r²SCAN gives K3PdAu5 (P-3m1) a width of the photon-energy range with indefinite permittivity of 0.00 eV, a CIE 1976 a,b chroma of 3, a CIELAB lightness of 73, a red–green coordinate a* of 2, a b* of -2 and a minimum plasma energy over polarizations of 3.13 eV.
r²SCAN gives PtMnGe (F-43m) a width of the photon-energy range with indefinite permittivity of 0.00 eV, a CIE 1976 a,b chroma of 16, a CIELAB lightness of 63, a red–green coordinate a* of 3, a b* of -15 and a minimum plasma energy over polarizations of 5.99 eV.
r²SCAN+rVV10 gives MgAgAu14 (P4/mmm) a width of the photon-energy range with indefinite permittivity of 0.00 eV, a CIE 1976 a,b chroma of 29, a CIELAB lightness of 86, a red–green coordinate a* of 13, a b* of 26 and a minimum plasma energy over polarizations of 7.40 eV.
r²SCAN gives Al4Li (I4/m) a width of the photon-energy range with indefinite permittivity of 0.00 eV, a CIE 1976 a,b chroma of 3, a CIELAB lightness of 92, a red–green coordinate a* of -2, a b* of -2 and a minimum plasma energy over polarizations of 8.74 eV.
r²SCAN predicts that Ga12Zn12MgLi4 (I-43m) has a width of the photon-energy range with indefinite permittivity of 0.00 eV, a CIE 1976 a,b chroma of 1, a CIELAB lightness of 91, a red–green coordinate a* of 0.00, a b* of -1 and a minimum plasma energy over polarizations of 4.16 eV.
r²SCAN gives Al4CuLi4Si3 (P-43m) a width of the photon-energy range with indefinite permittivity of 0.00 eV, a CIE 1976 a,b chroma of 22, a CIELAB lightness of 58, a red–green coordinate a* of 20, a b* of -7 and a minimum plasma energy over polarizations of 4.64 eV.
r²SCAN gives SrBa3Si4 (Pmm2) a width of the photon-energy range with indefinite permittivity of 0.00 eV, a CIE 1976 a,b chroma of 6, a CIELAB lightness of 68, a red–green coordinate a* of 5, a b* of -3 and a minimum plasma energy over polarizations of 0.82 eV.
r²SCAN predicts that Be5Cu5Pt2 (P4/nmm) has a width of the photon-energy range with indefinite permittivity of 0.00 eV, a CIE 1976 a,b chroma of 15, a CIELAB lightness of 91, a red–green coordinate a* of 1, a b* of 14 and a minimum plasma energy over polarizations of 6.66 eV.
r²SCAN+D4 predicts that Sb2As4Te3 (P-3m1) has a width of the photon-energy range with indefinite permittivity of 0.00 eV, a CIE 1976 a,b chroma of 1, a CIELAB lightness of 94, a red–green coordinate a* of 0.00, a b* of -1 and a planar-surface αs of 18 %.
r²SCAN predicts that Sc6Sb2TeI6 (P-3m1) has a width of the photon-energy range with indefinite permittivity of 0.68 eV, a CIE 1976 a,b chroma of 14, a CIELAB lightness of 45, a red–green coordinate a* of 7, a b* of -12 and a minimum plasma energy over polarizations of 0.03 eV.
r²SCAN gives BeB4 (beryllium tetraboride) (Im-3m) a width of the photon-energy range with indefinite permittivity of 0.00 eV, a CIE 1976 a,b chroma of 7, a CIELAB lightness of 84, a red–green coordinate a* of 4, a b* of 5 and a minimum plasma energy over polarizations of 10.01 eV.
r²SCAN gives Ta3Zn2Al10 (C2/m) a width of the photon-energy range with indefinite permittivity of 0.00 eV, a CIE 1976 a,b chroma of 3, a CIELAB lightness of 81, a red–green coordinate a* of -1, a b* of -3 and a minimum plasma energy over polarizations of 2.35 eV.
r²SCAN predicts that NbSn2Se2 (P63/mmc) has a width of the photon-energy range with indefinite permittivity of 0.06 eV, a CIE 1976 a,b chroma of 4, a CIELAB lightness of 78, a red–green coordinate a* of 4, a b* of 3 and a minimum plasma energy over polarizations of 2.21 eV.
r²SCAN gives Y2V2O7 (Fd-3m) a width of the photon-energy range with indefinite permittivity of 0.00 eV, a CIE 1976 a,b chroma of 4, a CIELAB lightness of 55, a red–green coordinate a* of -3, a b* of -2 and a planar-surface αs of 79 %.
r²SCAN gives NiMgCa4 (F-43m) a width of the photon-energy range with indefinite permittivity of 0.00 eV, a CIE 1976 a,b chroma of 5, a CIELAB lightness of 88, a red–green coordinate a* of -1, a b* of 4 and a minimum plasma energy over polarizations of 2.40 eV.
r²SCAN gives Cr2C (dichromium carbide) (Pnnm) a width of the photon-energy range with indefinite permittivity of 0.00 eV, a CIE 1976 a,b chroma of 6, a CIELAB lightness of 78, a red–green coordinate a* of 4, a b* of 5 and a planar-surface αs of 43 %.
r²SCAN gives Sn3Pd4Ca2 (Cmce) a width of the photon-energy range with indefinite permittivity of 0.00 eV, a CIE 1976 a,b chroma of 14, a CIELAB lightness of 80, a red–green coordinate a* of 2, a b* of 14 and a minimum plasma energy over polarizations of 3.77 eV.
r²SCAN gives Zr7Al2MgN11 (Cm) a width of the photon-energy range with indefinite permittivity of 0.18 eV, a CIE 1976 a,b chroma of 23, a CIELAB lightness of 43, a red–green coordinate a* of 8, a b* of -21 and a minimum plasma energy over polarizations of 0.08 eV.
r²SCAN gives SnPdNa2 (F-43m) a width of the photon-energy range with indefinite permittivity of 0.00 eV, a CIE 1976 a,b chroma of 43, a CIELAB lightness of 73, a red–green coordinate a* of 24, a b* of 36 and a minimum plasma energy over polarizations of 5.91 eV.
r²SCAN predicts that Th3O2S3 (I4/mmm) has a width of the photon-energy range with indefinite permittivity of 0.66 eV, a CIE 1976 a,b chroma of 7, a CIELAB lightness of 47, a red–green coordinate a* of -7, a b* of 2 and a minimum plasma energy over polarizations of 0.48 eV.
r²SCAN predicts that Bi3Li4 (P4/mmm) has a width of the photon-energy range with indefinite permittivity of 0.00 eV, a CIE 1976 a,b chroma of 39, a CIELAB lightness of 89, a red–green coordinate a* of -7, a b* of 39 and a minimum plasma energy over polarizations of 5.51 eV.
r²SCAN+rVV10 gives MgLa3O (Pm-3m) a width of the photon-energy range with indefinite permittivity of 0.00 eV, a CIE 1976 a,b chroma of 6, a CIELAB lightness of 86, a red–green coordinate a* of -2, a b* of 5 and a minimum plasma energy over polarizations of 4.47 eV.
r²SCAN predicts that delta-dinickel silicide has a width of the photon-energy range with indefinite permittivity of 0.00 eV, a CIE 1976 a,b chroma of 5, a CIELAB lightness of 77, a red–green coordinate a* of 1, a b* of 5 and a minimum plasma energy over polarizations of 4.24 eV.
r²SCAN+rVV10 predicts that TaTl3S2 (R3m) has a width of the photon-energy range with indefinite permittivity of 0.26 eV, a CIE 1976 a,b chroma of 8, a CIELAB lightness of 78, a red–green coordinate a* of 0.00, a b* of 8 and a minimum plasma energy over polarizations of 2.47 eV.